We ran r²SCAN+rVV10 on La6P3SSe2 (C2/m, monoclinic) and found that its average La Bader charge is 1.64 e, its average P Bader charge is -1.84 e, its average Se Bader charge is -1.42 e and its average S Bader charge is -1.48 e.

When C6H8N2 (P21/c, monoclinic) is calculated with r²SCAN+rVV10, the formation energy is -0.06 eV atom⁻¹.